{"compound": "As2 Ge1 Mg1 O8", "space_group": "C2/m, no. 12", "method": "r²SCAN", "volume [Å³/atom]": 11}